Calculated properties

initially bare monoclinic HfO2(-111), then modified (O replaced by 2 Cl: 5.3 per nm²), recoil ejection of HfCl3 from the surface, kick along the outward normal to the group HfCl3 as a whole, which has 3 Hf-Cl bonds to the surface and whose Hf lies 1.59 Å below the highest atom, 1.31 nm² cell at 0 K
functional: RPBE on r2SCAN geometries
remark: not checked against measurements
frozen-fragment dissociation energy for loss of neutral HfCl<sub>3</sub>: 5.26 eV

the reaction (CH3)3CNH2* → CH3C(CH2)(CH3)NH2* + H* on Mo(110) precovered with 1.7 PhEt per nm², 1.75 nm² cell, PhEt: ethylbenzene
functional: rev-vdW-DF2
remark: this method missed its lab check on clean surfaces' barriers; the layer rearranges into a higher form than its reference, and a lower one may exist; the search may have missed a lower arrangement of the layer
activation barrier relative to the adsorbed reactant: 0.87 eV

the reaction AlH3(N(CH3)3)* → AlH3* + N(CH3)3* on Al-terminated γ-TiAl(110) precovered with 7.3 Br per nm², 1.37 nm² cell
functional: harmonic transition-state theory on rev-vdW-DF2
remark: this method missed its lab check on clean surfaces' barriers; the layer has a lower arrangement that the search missed; the barrier may be too high, as the path starts above the reactants' lowest state; the saddle has no imaginary mode on a rigid slab; the surface itself rearranges; counts from the reactant's rearranged layer; the top may be too high, as its layer is in a higher form than the reactant's; may include a further rebuilding of the surface; any barrier to entering the layer is left out; may be too fast, as any rise to the separated fragments isn't counted
log10 of the reactive sticking coefficient at 300 °C, neglecting site blocking by the layer: 0.0

hexagonal hafnium diboride (space group P6/mmm), vacancy-mediated migration of Al, substitutional on the Hf site, paired with V_Hf
functional: DFT (r2SCAN)
remark: this method missed its lab check; may not be converged with the cell's size; an upper bound; a lower path may be missing
Q at fixed vacancy concentration: 5.40 eV

reduced-density amorphous InGaZnO<sub>4</sub> (ρ = 4.75 g cm⁻³), O atom (bonded to 1 In and 2 Ga; 3.90 Å from the defect) at an O vacancy holding one H (charge -1; as H on metal; the missing O was bonded to 2 In, 1 Ga and 1 Zn; nearest metals In at 1.7 Å, Ga at 2.0 Å, In at 2.4 Å, Zn at 2.7 Å and Zn at 3.4 Å)
functional: DFT (r2SCAN)
remark: not checked against measurements; a learned potential made the glass; it may ionize in a larger cell; metals trap two of the electrons, and in HSE06 such forms are almost never as stable as charge +1; without the cell's charged background, about 0.2 eV higher per unit of positive charge; with the core hole its sign may differ
initial-state contribution to the O 1s binding energy shift from the average over O atoms in the defect-free film: -0.17 eV
O 1s binding energy shift without final-state effects, relative to the same atom in the absence of the defect: 0.04 eV

gaseous Li(allyl), name: (allyl)lithium
functional: binary-encounter-Bethe (BEB) theory on G0W0 levels//ωB97X-D3(BJ)
remark: not checked against measurements
energy of the electron-impact ionisation cross-section maximum: 62 eV

reaction Ni(CH2CHCH2)(Cp)* → Ni(CH2CHCH)(Cp)* + H* on Si-terminated NiSi2(111) precovered with 5.2 I per nm², slab cell with a surface area of 1.15 nm²
functional: harmonic transition-state theory on rev-vdW-DF2
remark: this method missed its lab check on clean surfaces' barriers; the barrier may be too high, as the path starts above the reactants' lowest state; the barrier may be too low, as DFT didn't follow the whole path; any barrier to entering the layer is left out; may be too fast, as any rise to the separated fragments isn't counted
log10 of the reactive sticking coefficient at 300 °C, neglecting site blocking by the layer: -4.0

SiHCl<sub>3</sub>* → SiCl<sub>3</sub>* + H* on F-precovered, Si-terminated tetragonal MoSi<sub>2</sub>(112) (16.9 F/nm²), slab cell with a surface area of 1.24 nm²
functional: optB88-vdW//rev-vdW-DF2
remark: the same calculation in rev-vdW-DF2 missed its lab check on clean surfaces' barriers; the surface itself rearranges; the layer has a lower arrangement that the search missed; the layer rearranges into a higher form than its reference, and a lower one may exist; may include a further rebuilding of the surface; further bonds break past the saddle
activation barrier relative to the adsorbed reactant: 3.34 eV

α-quartz silicon(IV) oxide (space group P3<sub>2</sub>21), Sn-Mg pair (Sn<sub>Si</sub>–Mg<sub>Si</sub>), charge -1, spin 1/2, about C1 symmetry, nucleus: O with 1 Sn at 1.93 Å and 1 Mg at 2.01 Å, with the most spin
functional: hybrid DFT (HSE06)
remark: HSE06, which gave the structure, may spread the hole too far
principal component of A(¹⁷O) with the smallest absolute value: 38.3 MHz
¹⁷O principal hyperfine coupling constant (middle by magnitude): 44.2 MHz
oxygen-17 hyperfine interaction tensor eigenvalue farthest from zero: -250 MHz
core spin-polarisation contribution to A<sub>iso</sub>(¹⁷O): 84.9 MHz

cubic ordered Mg<sub>0.25</sub>Zn<sub>0.75</sub>Se (space group P-43m), Fe substitutional on Mg, ordered structure, atoms exchanged with the bulk elements
functional: hybrid DFT (HSE06)
remark: a hybrid suits this metal reservoir poorly; not checked against measurements
formation energy with the Fermi level at midgap: 1.38 eV
energetically most favorable charge state, Fermi level halfway between VBM and CBM: 0.00 e
formation energy at the VBM for charge state +1: 0.86 eV
formation energy at the VBM for charge state 0: 1.38 eV

WC (space group P-6m2), Bi migration by the vacancy mechanism, on W's site, paired with a vacancy of W
functional: optB86b-vdW on r2SCAN geometries
remark: the same calculation in r2SCAN missed its lab check
Q at fixed vacancy concentration: 3.19 eV

I adatom on Br-precovered, Si-terminated TaSi<sub>2</sub>(10-12) (7.9 Br/nm²), slab cell with a surface area of 1.53 nm²
functional: RPBE//rev-vdW-DF2
remark: the same calculation in rev-vdW-DF2 missed its lab check on clean surfaces; the surface itself rearranges; the layer rearranges into a higher form than its reference, and a lower one may exist; an adsorbed state may be short-lived; the layer has a lower arrangement that the search missed; may include a further rebuilding of the surface
adsorption energy, with more negative values meaning stronger binding: -0.74 eV
shift in adsorption energy vs. the clean surface (positive if weaker): 1.29 eV

the reaction Rh(EtCp)(cod)* → Rh(cyclo[CH2CH2CHCHCH2CHCHCH])(EtCp)* + H* on Rh(111), cod: 1,5-cyclooctadiene
functional: harmonic transition-state theory on r2SCAN+rVV10//rev-vdW-DF2
remark: the same calculation in rev-vdW-DF2 missed its lab check on barriers; an adsorbate's ring lies on the surface, and has nearly left its metal; the slab's lower magnetic state isn't used
log10(k<sub>rev</sub>/s⁻¹) at 300 °C, per site at unit coverages: -11.1

antipolar orthorhombic Pbca Hf<sub>0.25</sub>Zr<sub>0.75</sub>O<sub>2</sub> with a magnesium cation fraction of 3.12% and a compensating oxygen-vacancy concentration of 1.56% of O sites, 0 GPa, Zr<sub>24</sub>Hf<sub>7</sub>MgO<sub>63</sub> quasirandom supercell, single configuration
functional: r2SCAN+rVV10
remark: not checked against measurements
energy difference from the polar Pca2_1 phase, E − E(Pca2_1): -12.2 meV per formula unit

single nitrogen adatom on a bare InP(110) surface
functional: HSE06//r2SCAN+rVV10
remark: the same calculation in r2SCAN+rVV10 missed its lab check on barriers; the adatom is metastable, as it's lower once it enters or rearranges the surface; it may sink or react before it hops
hopping diffusion barrier E<sub>hop</sub> along the lowest-barrier direction: 1.717 eV

a-HfO<sub>2</sub> on a-SiO<sub>2</sub>, O atom (bonded to 1 H at 0.99 Å and 2 Hf at 2.19 Å; bonded to the added H; 6.0 Å into the amorphous HfO2 from the other interface) at interstitial H (charge +1; 5.8 Å into the amorphous HfO2 from the interface) in a stack
functional: HSE06 ΔSCF
remark: atoms' shifts narrowly missed their lab check; one small model of the interface
O 1s binding energy shift relative to the average inside the defect-free amorphous HfO<sub>2</sub>: 1.10 eV

gaseous Hf(allyl)(NMe2)3, name: (allyl)tris(dimethylamido)hafnium
functional: binary-encounter-Bethe (BEB) theory on Hartree-Fock orbitals with an ωB97M-V threshold
remark: not checked against measurements
k<sub>iz</sub> (Maxwellian, T<sub>e</sub> = 2 eV): 1.5e-15 m³/s
k<sub>iz</sub> (Maxwellian, T<sub>e</sub> = 3 eV): 9e-15 m³/s
k<sub>iz</sub> (Maxwellian, T<sub>e</sub> = 5 eV): 5e-14 m³/s
k<sub>iz</sub> (Maxwellian, T<sub>e</sub> = 10 eV): 2.4e-13 m³/s

tetragonal Ti<sub>2</sub>CN (space group I4<sub>1</sub>/amd), Fe substitutional on Ti, ordered phase of the alloy
functional: RPBE on r2SCAN geometries
remark: not checked against measurements
Fe impurity formation energy, referenced to bulk Fe and bulk Ti: 3.89 eV

ferroelectric Pca2_1 Hf<sub>0.5</sub>Zr<sub>0.5</sub>O<sub>2</sub>(001) film sandwiched between O-terminated RuO<sub>2</sub>(100) electrodes under short-circuit conditions, 8 cation planes thick, ordered alloy, rutile RuO2 strained to fit the film, abrupt single-domain model, polarization counted from cubic fluorite, with 1/2 O added for each outermost cation at its top interface, polarized toward the top interface, at the interface that the polarization points toward
functional: r2SCAN+rVV10
remark: not checked against measurements; the film reconstructed here
distance between the film's outermost cation plane and the first electrode plane: 1.80 Å
intralayer buckling of the electrode's 1st layer: 0.77 Å
Bader charge per unit area of the electrode half nearer the interface: -0.22 e/nm²
Bader atomic charge averaged over the film's outermost O atoms: -1.09 e
maximum protrusion of film oxygen beyond the film's outermost cations: 1.80 Å

freestanding HfO<sub>2</sub> membrane with (-111) faces and 6 cation layers, derived from the monoclinic P21/c polymorph, 2 H<sub>2</sub>O adsorbed per face, 2 Y for Hf and 1 O vacancy per 44 Å² cell, dopants in the middle layers
functional: r2SCAN+rVV10
remark: not checked against measurements; sensitive to the arrangement of H; the k-mesh can miss a band edge
depth of the valence band maximum below the higher of the two surface vacuum levels: 6.57 eV
surface ionization potential on the side where the vacuum level lies lower: 6.07 eV
depth of the conduction band minimum below the higher of the two surface vacuum levels: 2.61 eV
χ (surface with lower E<sub>vac</sub>): 2.11 eV
calculated bandgap energy (counting any surface states): 3.97 eV

amorphous In-Zn oxide (In:Zn = 5:1), O atom (bonded to 3 In and 1 Zn; 3.93 Å from the defect) at interstitial H (charge -1; as H on metal; nearest metals In at 1.9 Å, In at 2.0 Å, In at 2.9 Å, Zn at 3.1 Å and Zn at 3.4 Å)
functional: HSE06 on r2SCAN geometries
remark: such values missed their lab check; a learned potential made the glass; usually not the lowest form at this charge
oxygen-17 quadrupolar coupling C_Q: -2.63 MHz

NH<sub>3</sub>(ads) → NH<sub>2</sub>(ads) + H(ads) on Ir(111) at a Cl precoverage of 7.8 nm⁻², slab cell with a surface area of 1.03 nm²
functional: optB88-vdW//rev-vdW-DF2
remark: the same calculation in rev-vdW-DF2 missed its lab check on clean surfaces' barriers; the layer rearranges into a higher form than its reference, and a lower one may exist; the search may have missed a lower arrangement of the layer
activation barrier relative to the adsorbed reactant: 2.03 eV
reverse activation barrier from the separately adsorbed products: 0.58 eV
transition-state energy referenced to the vapor-phase reactant: 0.43 eV
coverage-induced shift of the transition-state energy from its clean-surface value, both relative to the gas phase: 0.37 eV

a-ZnSnO<sub>3</sub>, reaction Sn-O + H2 → Sn-H + H-O of one molecule with one Sn-O bond, one Sn–O bond (1.96 Å, chosen for a low saddle-point energy), Sn under attack 5-fold coordinated by O, leaving O shared by 2 Zn and 1 Sn at 104° and 124° to the bond
functional: transition-state theory on r2SCAN+rVV10
remark: not checked against measurements; a learned potential made the glass; reducing the cations instead may be far more favourable; the attacked bond doesn't fully break; a higher saddle may lie on the way; no tunnelling or back reaction
log10 prefactor (s⁻¹, incl. ZPE term, 25 °C): 14.5
log10 prefactor (s⁻¹, incl. ZPE term, 400 °C): 13.6
log10 prefactor (s⁻¹, incl. ZPE term, 900 °C): 13.3

tetragonal ordered AlSb<sub>0.5</sub>As<sub>0.5</sub> (space group P-4m2), Sn substitutional on Sb, atomically ordered alloy, growth limit most favourable to defect formation, tin and antimony chemical potentials of 0 and -0.48 eV, respectively, measured from the elements
functional: r2SCAN+rVV10 with HSE06 band edges
remark: not checked against measurements
formation energy at the VBM for charge state 0: 1.04 eV
formation energy at the VBM for charge state -1: 1.67 eV
formation energy with the Fermi level at midgap: 1.01 eV